ZrSnSe4 (space group C2/m); PBE+D3(BJ); DOS within ~0.4 eV of E_F: 0.265 states/eV per atom
Si3C (space group P3m1), (11-20) surface, 6.8 Å film; DFT (PBEsol); E_vac − E_CBM: 4.6 eV
InAlN2 (space group P3m1), (11-20) facet, 9.9 Å thick film; DFT (PBE) (remark: doubtful: it includes the strain energy of another functional's geometry); surface energy σ: 1.4 J m-2
B27 iron monoboride, (001) facet, 8.0 Å thick film; DFT (PBEsol) (remark: doubtful: it includes the strain energy of another functional's geometry); surface energy σ: 3.7 J m-2